Q: What does PBEsol + Landauer transport give for the Σ29 (730)[001] symmetric tilt grain boundary in bcc W (remark: the same calculation in r2SCAN missed its lab check)?
A: The resistance-area product is 1.64 fΩ m², the ⟨R⟩, average electron reflection probability is 60.7 % and the areal Landauer conductance is 0.3700 ×10¹⁵ S/m².

Task: estimate the PBEsol + Landauer transport result for the asymmetric 70° (1 -1 0)/(5 -1 -12) interface in a bicrystal of C11b MoSi2 (remark: the same calculation in r2SCAN missed its lab check on pure metals' clean boundaries; sensitive to the cell, as the crystal has few channels).
Answer: resistance-area product 12.0 fΩ m², average probability that an electron coming from the (1 -1 0) grain is reflected 57.4 %, average probability that an electron coming from the (5 -1 -12) grain is reflected 66.4 % and areal Landauer conductance 0.05164 ×10¹⁵ S/m²

Q: What does LAK + Landauer transport give for the Σ33 (225)[1-10] symmetric tilt grain boundary in fcc Ag (remark: the same calculation in r2SCAN missed its lab check; may include another fault beside the boundary; a lower structure may exist; may depend on the cell's size; the boundary changed form in its last relaxation)?
A: The resistance-area product is 0.0899 fΩ m², the ⟨R⟩, average electron reflection probability is 7.26 % and the areal Landauer conductance is 0.8073 ×10¹⁵ S/m².

Task: estimate the r2SCAN + Landauer transport result for Si substituting for Co at the asymmetric 61.9° grain boundary (1 -5 5)/(-7 -1 1) (Σ17) in fluorite CoSi2 (lowest arrangement found, 3.96 antisite atoms per nm²) (remark: this method missed its lab check on pure metals' clean boundaries; may not be converged).
Answer: resistance-area product 2.25 fΩ m², average probability that an electron coming from the (1 -5 5) grain is reflected 64.3 %, average probability that an electron coming from the (-7 -1 1) grain is reflected 64.0 % and areal Landauer conductance 0.2854 ×10¹⁵ S/m²

Q: What does LAK + Landauer transport give for an fcc Ir bicrystal boundary of asymmetric tilt type, 38.2° about [111], plane pair (0 1 -1)/(-5 8 -3) (remark: the same calculation in r2SCAN missed its lab check)?
A: The resistance-area product is 0.761 fΩ m², the ⟨R⟩, average electron reflection probability is 60.0 % and the areal Landauer conductance is 0.7888 ×10¹⁵ S/m².

Task: estimate the PBEsol + Landauer transport result for the (032) twin boundary in the C54 phase of TiSi2 (with a the shortest axis and c the longest) (remark: the same calculation in r2SCAN missed its lab check on pure metals' clean boundaries; its magnetic state is unsure).
Answer: resistance-area product 1.77 fΩ m², ⟨R⟩, average electron reflection probability 52.2 % and areal Landauer conductance 0.2945 ×10¹⁵ S/m²

Task: estimate the PBEsol + Landauer transport result for the Σ17 (410)[001] symmetric tilt grain boundary in CsCl-type RuAl (remark: the same calculation in r2SCAN missed its lab check on pure metals' clean boundaries; a lower structure may exist).
Answer: resistance-area product 1.01 fΩ m², ⟨R⟩, average electron reflection probability 56.7 % and areal Landauer conductance 0.5625 ×10¹⁵ S/m²

Q: What does PBEsol + Landauer transport give for a junction of two fcc Al(111) electrodes with 8 O atoms per nm² between them (written bottom/top, close-packed rows ∥, the two leads aligned with each other) (remark: the same calculation in r2SCAN missed its lab check on sharp joins of pure metals; an idealized interface)?
A: The resistance-area product is 0.773 fΩ m², the ⟨R⟩, average electron reflection probability is 53.3 % and the areal Landauer conductance is 0.6894 ×10¹⁵ S/m².

Q: What does PBEsol + Landauer transport give for the Σ29 (423)[11-2] symmetric tilt grain boundary in L12 Al3Sc (remark: the same calculation in r2SCAN missed its lab check on pure metals' clean boundaries)?
A: The resistance-area product is 1.94 fΩ m², the ⟨R⟩, average electron reflection probability is 52.1 % and the areal Landauer conductance is 0.2683 ×10¹⁵ S/m².

Q: What does PBEsol with spin–orbit coupling + Landauer transport give for the Σ5 (001) twist grain boundary in fcc Au (remark: the same calculation in r2SCAN missed its lab check)?
A: The resistance-area product is 0.277 fΩ m², the ⟨R⟩, average electron reflection probability is 19.3 % and the areal Landauer conductance is 0.6970 ×10¹⁵ S/m².

Q: What does LAK + Landauer transport give for the bcc W(110) / L12 Al3Sc(111) junction (bottom-up layer order, 12:3 surface-cell ratio, up to 2.6% applied strain, close-packed rows parallel) (remark: the same calculation in r2SCAN missed its lab check on sharp joins of pure metals; an idealized interface)?
A: The resistance-area product is 2.92 fΩ m², the mean reflection coefficient for electrons arriving from the bottom W layer is 68.1 %, the average electron reflection probability on incidence from the upper Al3Sc is 60.2 % and the areal Landauer conductance is 0.2193 ×10¹⁵ S/m².

Q: What does r2SCAN + Landauer transport give for the N-terminated rock-salt TaN(111) / Al-terminated θ-CuAl2(110) junction (listed from the bottom up, matched at 7:3 surface cells, strained by up to 1.6%, each crystal's close-packed rows turned from the last one's by 17°) (remark: this method missed its lab check on sharp joins of pure metals; an idealized interface; may not be converged)?
A: The resistance-area product is 5.43 fΩ m², the average reflection probability for electrons incident from the lower TaN is 90.5 %, the average electron reflection probability on incidence from the upper CuAl2 is 82.2 % and the areal Landauer conductance is 0.1589 ×10¹⁵ S/m².

Task: estimate the r2SCAN + Landauer transport result for the asymmetric 22.6° grain boundary (13 -11 3)/(7 13 -9) (Σ13) in fcc Cu (remark: this method missed its lab check; a form of nearly equal energy has another resistance).
Answer: resistance-area product 0.184 fΩ m², average probability that an electron coming from the (13 -11 3) grain is reflected 19.1 %, average probability that an electron coming from the (7 13 -9) grain is reflected 15.7 % and areal Landauer conductance 0.9440 ×10¹⁵ S/m²

Task: estimate the PBEsol + Landauer transport result for the Σ25 (710)[001] symmetric tilt grain boundary in bcc Mo (remark: the same calculation in r2SCAN missed its lab check).
Answer: resistance-area product 0.440 fΩ m², ⟨R⟩, average electron reflection probability 35.9 % and areal Landauer conductance 0.8157 ×10¹⁵ S/m²

Q: What does PBEsol + Landauer transport give for the Σ29 (520)[001] symmetric tilt grain boundary in rock-salt TiN (remark: the same calculation in r2SCAN missed its lab check on pure metals' clean boundaries)?
A: The resistance-area product is 1.48 fΩ m², the ⟨R⟩, average electron reflection probability is 64.0 % and the areal Landauer conductance is 0.4326 ×10¹⁵ S/m².

Q: What does PBEsol + Landauer transport give for the fcc Rh(111) / 4 atomic planes of bcc W(110) / fcc Rh(111) junction (listed from the bottom up, matched at 6:5:6 surface cells, strained by up to 2.6%, each crystal's close-packed rows turned from the last one's by 19° then 19°, the two leads twinned) (remark: the same calculation in r2SCAN missed its lab check on sharp joins of pure metals; an idealized interface)?
A: The resistance-area product is 1.95 fΩ m², the ⟨R⟩, average electron reflection probability is 81.2 % and the areal Landauer conductance is 0.4171 ×10¹⁵ S/m².